First-principles data

According to r2SCAN meta-GGA, NiTiGe half-Heusler has a shear modulus of 94 GPa and a Young's modulus of 236 GPa.
According to r²SCAN+rVV10, tetragonal Nb$_{5}$S$_{2}$ [I4/mmm, No. 139] has a shear modulus of 37 GPa and a Young's modulus of 99 GPa.
At the r²SCAN+rVV10 level, rhombohedral Sc$_{2}$CS [R$\bar{3}$m, No. 166] shows a shear modulus of 100 GPa and a Young's modulus of 241 GPa.
At the r²SCAN+U level, FeCmO3 [R3c] shows a shear modulus of 76 GPa and a Young's modulus of 196 GPa.
According to r2SCAN meta-GGA, cubic MnTi$_{3}$ [Fm$\bar{3}$m, No. 225] has a shear modulus of 52 GPa and a Young's modulus of 130 GPa.
At the r²SCAN+rVV10 level, trigonal Bi$_{2}$RhCo [P$\bar{3}$m1, No. 164] shows a shear modulus of 37 GPa and a Young's modulus of 98 GPa.
According to r²SCAN+U, orthorhombic NiSO$_{4}$ [Cmcm, No. 63] has a shear modulus of 59 GPa and a Young's modulus of 146 GPa.
According to r2SCAN meta-GGA, cubic Fe$_{2}$MnMo$_{3}$NH$_{2}$ [Fd$\bar{3}$m, No. 227] has a shear modulus of 88 GPa and a Young's modulus of 232 GPa.